DFT results

With DFT (r2SCAN), we obtain for a neutral Ba self-interstitial (Ba_{i}) in BaLaFeO4 in I4mm, no. 107 (35-atom cell) a largest atomic shift in the host crystal of 0.622 Å. With DFT (PBEsol), we obtain for a (1 1 0) slab of TiTa4Mn5 in P4/mmm, no. 123 (4.3 Å film) a surface energy γ of 2.94 J m⁻². With DFT (r2SCAN), we obtain for a (11-20) slab of ordered Ga0.75Al0.25P0.75Sb0.25 in R3m, no. 160 (4.0 Å film) an ionization potential of 5.69 eV. With DFT (r2SCAN), we obtain for In substituting for Zn in HfZnAl2 in P4/mmm (1 in 8) a length of lattice vector a of 4.067 Å, a cell parameter along the c axis of 4.013 Å, a mean distance between the dopant and its 12 nearest neighbours of 2.921 Å and a relative change in volume per atom of 1.558 %.